DFT results

| Crystal | Symmetry | Theory | Second-order elastic constant C44 [GPa] |
|---|---|---|---|
| tetragonal sodium tantalate | - | MACE-MPA-0+D3(BJ) (machine-learned potential) | 84.13 |
| GaInN3Sc | P3m1 | MACE-MPA-0 (machine-learned potential) | 74.72 |